Simulation summary

## tetragonal CuTi$_5$Sb$_2$ [I4/mcm]
r2SCAN results
largest phonon frequency in the Brillouin zone: 343 cm^-1
average phonon frequency ⟨ω⟩: 180 cm^-1
first-moment Debye temperature: 346 K
largest frequency gap in the phonon band structure: 0 cm^-1
ZPVE: 33.5 meV atom⁻¹
specific heat capacity at constant volume c$_V$ (T = 298 K): 0.341 J/(g K)

## tetragonal IrZr$_2$ [I4/mcm]
PBEsol + spin-orbit coupling results
electrical resistivity at 300 K: 180.0 uOhm cm

## orthorhombic magnesium wolframate [Pbcn], at 300 K
r2SCAN results
median mean free path of heat-carrying phonons: 25 nm
median heat-carrier speed: 2.9 km s⁻¹
τ$_{median}$ of heat-conducting phonons: 8.0 ps

## rhombohedral Al$_3$MnMg$_2$S$_8$ [R$\bar{3}$m], at 600 K
r2SCAN results
phonon frequency below which 50% of the heat is carried: 65 cm^-1
phonon frequency below which 90% of the heat is carried: 206 cm^-1

## BiAlO3 [R3m]
r2SCAN results
largest linear electro-optic coefficient: 21.9 pm/V
maximum n³r: 266 pm/V
highest n³r normalized by the relative permittivity in the field direction: 9.02 pm/V

## rhombohedral ScCoCa$_3$O$_6$ [R$\bar{3}$c]
r2SCAN+U results
rms thermal displacement of Ca atoms parallel to c at 298 K: 0.071 Å
square root of the mean-square displacement (MSD) of Ca along an axis normal to c at 298 K: 0.072 Å
rms thermal displacement of Co atoms parallel to c at 298 K: 0.049 Å
square root of the mean-square displacement (MSD) of Co along an axis normal to c at 298 K: 0.054 Å
rms thermal displacement of Sc atoms parallel to c at 298 K: 0.055 Å
square root of the mean-square displacement (MSD) of Sc along an axis normal to c at 298 K: 0.062 Å

## rhombohedral BaZn$_3$V$_2$O$_{10}$H$_2$ [R$\bar{3}$m], n-type conduction
HSE06 + spin-orbit coupling results
Seebeck coefficient at 900 K and a carrier concentration of 1e+18 cm⁻³: -798 uV/K
Seebeck coefficient at 900 K and a carrier concentration of 1e+19 cm⁻³: -599 uV/K
Seebeck coefficient at 900 K and a carrier concentration of 1e+20 cm⁻³: -401 uV/K
Seebeck coefficient at 900 K and a carrier concentration of 1e+21 cm⁻³: -202 uV/K

## SrAl2O4 [P21]
r2SCAN results
electronic dielectric constant: 2.75
ionic part of the relative permittivity: 6.08
optical index n: 1.66
double refraction: 0.010
normal-incidence reflectance below the band gap: 0.062
electronic polarisability: 8.44 Å³ per formula unit
experiment: refractive index 1.663 (at 589 nm, greatest principal value)

## triclinic YPSe$_2$S$_2$ [P$\bar{1}$], at 300 K
r2SCAN+rVV10 results
phonon frequency below which 50% of the heat is carried: 31 cm^-1
phonon frequency below which 90% of the heat is carried: 88 cm^-1

## Ba2Ga7Sn [P-4m2]
PBEsol + spin-orbit coupling results
square root of the mean-square Fermi velocity: 0.92 ×10⁶ m/s
Allen–Dynes logarithmically averaged phonon energy: 11 meV
ħω̄_2: 14 meV
λ⟨ω²⟩: 78 meV²
λ-weighted median phonon energy: 11 meV
highest phonon energy ħω_max: 26 meV

## trigonal cadmium metaarsenate [P$\bar{3}$1m]
r2SCAN results
F$_{vib}$ including zero-point energy at 50 K: 79 meV atom⁻¹
F$_{vib}$ including zero-point energy at 100 K: 78 meV atom⁻¹
F$_{vib}$ including zero-point energy at 200 K: 71 meV atom⁻¹
F$_{vib}$ including zero-point energy at 298 K: 57 meV atom⁻¹
F$_{vib}$ including zero-point energy at 600 K: -17 meV atom⁻¹
F$_{vib}$ including zero-point energy at 1000 K: -170 meV atom⁻¹

## Mg6NiMnO8 [P4/mmm]
r2SCAN+U results
single-axis rms displacement u$_{rms}$ (Mg, 0 K): 0.048 Å
single-axis rms displacement u$_{rms}$ (Ni, 0 K): 0.038 Å
single-axis rms displacement u$_{rms}$ (Mn, 0 K): 0.039 Å
single-axis rms displacement u$_{rms}$ (O, 0 K): 0.052 Å